Computed values

| Crystal | Symmetry | System | Functional | Transition-state energy for NH3 dissociation (MLIP energies and geometries) [eV] | non-dissociative NH3 adsorption energy for structures optimised and evaluated with a machine-learning interatomic potential [eV] | MLIP energy of adjacent coadsorbed NH3 fragments (MLIP-relaxed structures) [eV] |
|---|---|---|---|---|---|---|
| NaSrMgAg | No. 129 | (001)-oriented surface | PET-MAD | 0.33 | -0.63 | -1.19 |